Simulation summary

* bare RuAl(110), reacted CF3 (split into CF (on Ru) and 2 × F (on Al and Ru)), coverage 1.00 per nm²: r²SCAN on r²SCAN+rVV10 geometries (remark: other products may be lower) work function Φ of the adsorbate/substrate system 4.77 eV
* wurtzite InN [P63mc], interstitial W: DFT (r2SCAN) W–N nearest-neighbour bond length for charge +4 1.85 angstrom
* cubic AsGa, vanadium incorporated on the gallium sublattice, neutral, 2 unpaired electrons, 1e20 defects/cm³: r²SCAN + T-matrix and Boltzmann transport (remark: this method missed its lab check; leaves out scattering by the defect's spin or reorientation) κL (300 K, boundary MFP 20 nm) 6.58 W/(m K), κL (300 K, boundary MFP 100 nm) 14.0 W/(m K), κL (300 K, boundary MFP 1000 nm) 24.7 W/(m K)
* the gas-phase dissociative ionization e⁻ + Rh(C2H4)2 → Rh(C2H4)⁺ + C2H4 + 2 e⁻: r²SCAN-D4//ωB97X-D3(BJ) (remark: not checked against measurements) thermodynamic threshold (T = 0 K) 8.82 eV
* cubic MgO [Fm3̄m, #225], Ga_Mg, in its lowest form at each charge: hybrid DFT (HSE06) (remark: not checked against measurements) E(+/-) - E_VBM 5.69 eV, shift per unit pressure of the (+1/-1) defect level measured from the valence band edge, ET − EV 48 meV/GPa, ∂(E_CBM − ε(+1/-1))/∂P 17 meV/GPa
* the reaction Mo(NH3)Cl4* → MoCl4* + NH3* on Mo/N-terminated β-Mo2N(001): harmonic transition-state theory on rev-vdW-DF2 (remark: this method missed its lab check on barriers; the program warned about an electronic state; only an estimate, as no saddle converged) log10 of the reverse rate constant in s⁻¹ at 300 °C, per site at unit coverages 3.2
* initially bare Si0.5Ge0.5(100), with buckled dimers (p(2×2)), after adsorbing 3.3 HF per nm², removal of one surface atom as SiF(g), 1.23 nm² cell: rev-vdW-DF2//r²SCAN+rVV10 (remark: not checked against measurements; an upper bound; one random arrangement of the alloy) E_rem, lowest value among the sites found, any ligands sourced from the surface 5.03 eV
* free pair of neutral vanadium and yttrium atoms, lowest electronic state found, head-on collision, by centre-of-mass energy: scalar-relativistic Hartree-Fock (remark: not checked against measurements) r_min(E = 3000 eV) 0.3952 angstrom
* hydroxylated monoclinic ZrO2(-111), with 4.5 bridging OH per nm², carrying the product of MoCl5 → MoCl4* + Cl*, reaction MoCl4* + H2 → MoHCl3* + HCl, 1.33 nm² cell, gas at 10 Pa: transition-state theory on r²SCAN+rVV10 (remark: not checked against measurements; an unconfirmed saddle; the precursor's own reaction is doubtful; the reference surface relaxed to a lower form; with estimated vibrations) log10 of the net rate per site in s⁻¹ at 150 °C, ignoring competing reactions -14.4, log10 of the net rate per site in s⁻¹ at 250 °C, ignoring competing reactions -10.7, log10 of the net rate per site in s⁻¹ at 350 °C, ignoring competing reactions -8.4, log10 of the net rate per site in s⁻¹ at 450 °C, ignoring competing reactions -6.7
* Cs adatom on a free-standing 1H-WS₂ monolayer with a V_S2 column vacancy (top and bottom S of the same column missing), where it lands: r²SCAN+rVV10 (remark: this method missed its lab check) atom-to-midplane distance of the sheet 3.71 angstrom
* zinc-blende GaSb, Niᵢ, with the pure elements as reservoirs: r²SCAN+rVV10 with HSE06 band edges (remark: an unsure finite-size correction; a lower state may be missing; not checked against measurements) formation energy (EF = Eg/2) 1.43 eV, thermodynamically stable charge state at EF = E_VBM + Eg/2 0.00 e
* wurtzite-structure GaN with 33.3% of its cation sites occupied by In, (0001) film at -1% biaxial strain, one quasi-random Ga32In16N48 cell, uniform polarization reversal through the layered hexagonal structure: DFT (LDA) (remark: the same calculation in r2SCAN+rVV10 missed its lab check; real films switch at far lower fields) intrinsic coercive field from the maximum slope of the switching path, forward 46.3 MV/cm, intrinsic coercive field from max. dE/dP along the path, backward switching 46.3 MV/cm
* amorphous MoO3 with 4.1 OH per nm² (a model of molybdenum's native oxide), ethanol adsorbed, 1.46 nm² cell: optB88-vdW//r²SCAN+rVV10 (remark: not checked against measurements; one patch of a glass that a learned potential made) ΔE_ads for the molecularly adsorbed state (negative = stable) -1.20 eV
* Co(0001) (clean surface), reaction MoO2Cl2 → MoO2Cl* + Cl* at a full inhibitor layer of acetic acid (bound by AcOH → C2H3O2* + ½ H2; 6.8 per nm²), less one molecule per cell,, 1.47 nm² cell: r²SCAN+rVV10 (remark: the inhibitors move aside, over an unknown barrier) atoms-in-molecules (AIM) charge of the reacting Mo atom at the transition state 2.09 e, atoms-in-molecules (AIM) charge of the reacting Cl atom at the transition state -0.59 e
* amorphous InGaZnO4 (cooled at 270 K/ps), O atom (bonded to 2 In, 1 Ga and 1 Zn; 3.65 Å from the defect) at an O vacancy holding two H (charge +2; as one H on metal and a hydroxyl; the missing O was bonded to 1 In, 1 Ga and 2 Zn; nearest metals Ga at 1.8 Å, In at 2.1 Å, Zn at 2.4 Å, Zn at 2.5 Å and In at 3.5 Å): DFT (r2SCAN) (remark: such values missed their lab check; a learned potential made the glass) ¹⁷O quadrupolar coupling constant C_Q 0.77 MHz, quadrupolar asymmetry 0.87
* lone nickel atom on a free-standing one-layer 1H-WS₂ membrane with one missing S atom in the top face: HSE06+rVV10 on r²SCAN+rVV10 geometries (remark: not checked against measurements) crossing barrier from the upper face to the lower face, with the landed adatom as initial state 5.04 eV, energy barrier for penetration through the sheet from below, measured from the landing site 3.60 eV